Simulation summary

At the PBEsol level, W diffusion along the (11-22)[1-100] symmetric tilt grain boundary in hcp Ru (remark: the same calculation in r2SCAN missed its lab check) shows a segregation energy from its most stable site in bulk Ru (negative if bound) of -0.18 eV.